Simulation summary

| formula | symmetry | case | method | remark | surface formation energy [J m⁻²] |
|---|---|---|---|---|---|
| orthorhombic Ta6W5Ru(001) slab | #71 | 13.6 Å thick film | PBEsol | - | 3.30 |
| Sc2RuIn | P4/mmm | (110) surface, 9.2 Å film | PET-OMat-S (machine-learned potential) | - | 1.40 |
| rhombohedral MgAgCl3(11-20) slab | #148 | 9.7 Å thick film | HISS | doubtful: it includes the strain energy of another functional's geometry | 0.21 |
| Rb2NaP | P63/mmc | (10-10) surface, 18.2 Å film | PBEsol | - | 0.43 |
| rhombohedral AgCuNiSn(10-10) slab | #166 | 5.0 Å thick film | HSE06 | doubtful: it includes the strain energy of another functional's geometry | 0.97 |
| rhombohedral LuBiO2(11-20) slab | #166 | 6.8 Å thick film | PBEsol | - | 0.99 |
| hexagonal Hf2N2Se(11-20) slab | #194 | 7.2 Å thick film | PBEsol | - | 1.49 |
| cubic VRuIrGa(110) slab | #216 | 4.2 Å thick film | PBEsol | - | 2.06 |
| tetragonal CaNiPN(100) slab | #129 | 7.2 Å thick film | PBEsol | - | 1.42 |
| monoclinic CuBSSe(010) slab | #9 | 14.4 Å thick film | r²SCAN+SOC | doubtful: it includes the strain energy of another functional's geometry | 0.36 |
| monoclinic ordered Pt2Ge0.2Si0.8(110) slab | #12 | 10.7 Å thick film | HSE06 | doubtful: it includes the strain energy of another functional's geometry | 2.02 |
| hexagonal HfCo6Si6(10-11) slab | #191 | 7.3 Å thick film | r²SCAN+rVV10 | - | 2.46 |
| orthorhombic BaYNO(100) slab | #29 | 7.1 Å thick film | HSE06 | - | 0.82 |
| monoclinic Mn3Co2(001) slab | #15 | 5.8 Å thick film | LDA | doubtful: it includes the strain energy of another functional's geometry | 4.72 |
| Zr2NbCN2 | I4/mmm | (001) surface, 13.7 Å film | PET-OMAD-S (machine-learned potential) | - | 1.00 |
| tetragonal TaNbSn(100) slab | #107 | 7.0 Å thick film | PBEsol | - | 2.35 |